Computed values

Within r²SCAN, hexagonal ZnTi4N2S [P-6m2] is found to have an energy width ΔE of the hyperbolic window of 0.00 eV and an average imaginary part of the interband relative permittivity (800–2500 nm) of 42. Within r²SCAN, monoclinic La6Ir2In [C2/m] is found to have an energy width ΔE of the hyperbolic window of 0.00 eV and an average imaginary part of the interband relative permittivity (800–2500 nm) of 44. tetragonal MnCu5Sn2 [P4/mmm] was studied in r²SCAN, where its energy width ΔE of the hyperbolic window equals 0.00 eV and its average imaginary part of the interband relative permittivity (800–2500 nm) equals 42. orthorhombic SrRhGa [Pnma] was studied in r²SCAN, where its energy width ΔE of the hyperbolic window equals 0.00 eV and its average imaginary part of the interband relative permittivity (800–2500 nm) equals 32. Within r²SCAN, orthorhombic Ba2Zn2Sn3 [Cmcm] is found to have an energy width ΔE of the hyperbolic window of 0.00 eV and an average imaginary part of the interband relative permittivity (800–2500 nm) of 22. ZnGa2Sn2 [P4/mbm] was studied in r²SCAN, where its energy width ΔE of the hyperbolic window equals 0.00 eV and its average imaginary part of the interband relative permittivity (800–2500 nm) equals 101. Within r²SCAN+rVV10, SnSiSe3 [P-31m] is found to have an energy width ΔE of the hyperbolic window of 0.19 eV and an average imaginary part of the interband relative permittivity (800–2500 nm) of 2.9. Within r²SCAN, trigonal Ca2PdGa6 [P-3m1] is found to have an energy width ΔE of the hyperbolic window of 0.00 eV and an average imaginary part of the interband relative permittivity (800–2500 nm) of 55. LaCuAl4 [Cmcm] was studied in r²SCAN, where its energy width ΔE of the hyperbolic window equals 0.00 eV and its average imaginary part of the interband relative permittivity (800–2500 nm) equals 47. tetragonal Pd3Bi [I4/mmm] was studied in r²SCAN, where its energy width ΔE of the hyperbolic window equals 0.00 eV and its average imaginary part of the interband relative permittivity (800–2500 nm) equals 42. orthorhombic TiNbAuGa [Pmmm] was studied in r²SCAN, where its energy width ΔE of the hyperbolic window equals 0.00 eV and its average imaginary part of the interband relative permittivity (800–2500 nm) equals 44. tetragonal Mg2NiRh2PdZn2 [P-4m2] was studied in r²SCAN, where its energy width ΔE of the hyperbolic window equals 0.00 eV and its average imaginary part of the interband relative permittivity (800–2500 nm) equals 24. Within r²SCAN, tetragonal TiNiAl2 [P4/mmm] is found to have an energy width ΔE of the hyperbolic window of 0.00 eV and an average imaginary part of the interband relative permittivity (800–2500 nm) of 35. Within r²SCAN, orthorhombic Sr2Au3In [Fmmm] is found to have an energy width ΔE of the hyperbolic window of 0.00 eV and an average imaginary part of the interband relative permittivity (800–2500 nm) of 21. Within r²SCAN, hexagonal YCuSi [P63/mmc] is found to have an energy width ΔE of the hyperbolic window of 0.18 eV and an average imaginary part of the interband relative permittivity (800–2500 nm) of 31. Within r²SCAN, tetragonal Ca8Al [I4/mmm] is found to have an energy width ΔE of the hyperbolic window of 0.00 eV and an average imaginary part of the interband relative permittivity (800–2500 nm) of 35. Within r²SCAN, monoclinic Y6P5Br [C2/m] is found to have an energy width ΔE of the hyperbolic window of 0.00 eV and an average imaginary part of the interband relative permittivity (800–2500 nm) of 2.4. monoclinic Ag2ZnGa6 [C2/m] was studied in r²SCAN, where its energy width ΔE of the hyperbolic window equals 0.00 eV and its average imaginary part of the interband relative permittivity (800–2500 nm) equals 88. monoclinic Y3Cu4Au2 [C2/m] was studied in r²SCAN, where its energy width ΔE of the hyperbolic window equals 0.00 eV and its average imaginary part of the interband relative permittivity (800–2500 nm) equals 42. La3Ir2In3 [P-62m] was studied in r²SCAN, where its energy width ΔE of the hyperbolic window equals 0.00 eV and its average imaginary part of the interband relative permittivity (800–2500 nm) equals 44. Within r²SCAN, trigonal LaSc3Cu8 [P3m1] is found to have an energy width ΔE of the hyperbolic window of 0.00 eV and an average imaginary part of the interband relative permittivity (800–2500 nm) of 44. Within r²SCAN+rVV10, monoclinic Ti2SbS6 [C2/m] is found to have an energy width ΔE of the hyperbolic window of 0.10 eV and an average imaginary part of the interband relative permittivity (800–2500 nm) of 9.0. tetragonal Ba2MgGa4Ge3 [P-4m2] was studied in r²SCAN, where its energy width ΔE of the hyperbolic window equals 0.05 eV and its average imaginary part of the interband relative permittivity (800–2500 nm) equals 33. Within r²SCAN, orthorhombic InGa3 [Cmcm] is found to have an energy width ΔE of the hyperbolic window of 0.00 eV and an average imaginary part of the interband relative permittivity (800–2500 nm) of 120. tetragonal Y2Rh5ZnGa2 [P4/mbm] was studied in r²SCAN, where its energy width ΔE of the hyperbolic window equals 0.00 eV and its average imaginary part of the interband relative permittivity (800–2500 nm) equals 29. tetragonal Mg3Si2 [P4/mbm] was studied in r²SCAN, where its energy width ΔE of the hyperbolic window equals 0.00 eV and its average imaginary part of the interband relative permittivity (800–2500 nm) equals 17. Within r²SCAN, orthorhombic HfZrAuN [Cmcm] is found to have an energy width ΔE of the hyperbolic window of 0.00 eV and an average imaginary part of the interband relative permittivity (800–2500 nm) of 32. trigonal SrMgZn2In2 [P-3m1] was studied in r²SCAN, where its energy width ΔE of the hyperbolic window equals 0.00 eV and its average imaginary part of the interband relative permittivity (800–2500 nm) equals 28. Within r²SCAN, hexagonal Ta4ZnAlC2 [P-6m2] is found to have an energy width ΔE of the hyperbolic window of 0.00 eV and an average imaginary part of the interband relative permittivity (800–2500 nm) of 31. Within r²SCAN, monoclinic Ca2Ir2In3Ge [Cm] is found to have an energy width ΔE of the hyperbolic window of 0.00 eV and an average imaginary part of the interband relative permittivity (800–2500 nm) of 29. Within r²SCAN, tetragonal Ca2Rh3IrP4 [P-4m2] is found to have an energy width ΔE of the hyperbolic window of 0.00 eV and an average imaginary part of the interband relative permittivity (800–2500 nm) of 32. Ti7Co3 [P63mc] was studied in r²SCAN, where its energy width ΔE of the hyperbolic window equals 0.00 eV and its average imaginary part of the interband relative permittivity (800–2500 nm) equals 55.